First-principles data

[DFT-r2SCAN] Ca2AuAs in Fm-3m: E_form = -1.1 eV atom⁻¹
[r²SCAN+U+rVV10] Li13Cr5O18 in Fdd2: E_form = -2.1 eV atom⁻¹
[DFT-r2SCAN] RbK2YV2O8 in P-3m1: E_form = -2.8 eV atom⁻¹
[DFT-r2SCAN] ThIrZn in P-62m: E_form = -0.8 eV atom⁻¹
[r²SCAN+D4] ArCuF in P4/nmm: E_form = -0.5 eV atom⁻¹
[r²SCAN+U] FeSbO4 in P21212: E_form = -1.7 eV atom⁻¹
[DFT-r2SCAN] Na2CrO4 in I-42d: E_form = -2.0 eV atom⁻¹; vs measured: Na2CrO4 (orthorhombic, Cmcm): formation enthalpy = -1.987 eV/atom (298 K)
[r²SCAN+rVV10] RuPSe in P21/c: E_form = -0.6 eV atom⁻¹
[DFT-HSE06] Mg2HgF6 in C2/m: E_form = -2.9 eV atom⁻¹
[DFT-r2SCAN] LiMnSb in P4/nmm: E_form = -0.5 eV atom⁻¹
[DFT-PBE] WIrB in Pnma: E_form = -0.2 eV atom⁻¹
[DFT-r2SCAN] Lu4Zr3O12 in R3: E_form = -3.8 eV atom⁻¹
[r²SCAN+U] AgFeF5 in C2/m: E_form = -2.1 eV atom⁻¹
[DFT-PBE] NiP2 in Pnma: E_form = -0.4 eV atom⁻¹; vs measured: NiP2 (C2/c): formation enthalpy = -129.3 kJ/mol, or -0.4467 eV/atom (298 K, relative to white phosphorus)
[DFT-r2SCAN] BaPt4Se6 in C2/m: E_form = -0.8 eV atom⁻¹
[DFT-r2SCAN] TaMn6Ir6 in I4/mmm: E_form = -0.5 eV atom⁻¹
[DFT-r2SCAN] YCo4Ge2 in P42/mnm: E_form = -0.3 eV atom⁻¹
[DFT-r2SCAN] Ba4Sb2O in I4mm: E_form = -1.8 eV atom⁻¹
[r²SCAN+rVV10] MoSbSe2 in P3m1: E_form = -0.5 eV atom⁻¹
[r²SCAN+rVV10] ordered ZrI1.5Cl0.5 in P21/m: E_form = -1.2 eV atom⁻¹
[DFT-r2SCAN] Cs2RbNpO5 in P4/mmm: E_form = -2.4 eV atom⁻¹
[DFT-r2SCAN] RaPtO3 in Pnma: E_form = -1.7 eV atom⁻¹
[r²SCAN+rVV10] GaHfS3 in P-3m1: E_form = -1.4 eV atom⁻¹
[DFT-r2SCAN] Rb2AgAlC6 in Pmm2: E_form = 0.3 eV atom⁻¹